DFT results

formula; symmetry; functional; remark; ΔH_f [eV/atom]
ZnSnSb2; I-42d; r²SCAN; -; -0.11
AgNiCuAl; P4mm; MACE-MPA-0 (machine-learned potential); -; -0.19
Ti5AlSiC3; R3m; SevenNet-l3i5 (machine-learned potential); -; -0.84
ordered Ru2Hf0.5Zr0.5Si2; P4/mmm; BLYP; -; -0.59
In4Se3S; P3m1; r2SCAN+D3(BJ); doubtful: it includes the strain energy of another functional's geometry; -0.69
ZnGa2; Fm-3m; GGA-PBEsol; -; 0.03
ScVCd; I4mm; GGA-PBEsol; -; 0.13
BaSnSO6; F-43m; MACE-MPA-0 (machine-learned potential); -; -1.36
Ge2SbAsTe5; P3m1; r2SCAN+rVV10; doubtful: it includes the strain energy of another functional's geometry; -0.04
WNbSSe3; P3m1; optB88-vdW; doubtful: it includes the strain energy of another functional's geometry; -0.78
MnBiTe3; C2/m; r2SCAN+rVV10; doubtful: it includes the strain energy of another functional's geometry; -0.22
Au4GaPb; R3; PET-OMat-S (machine-learned potential); -; -0.05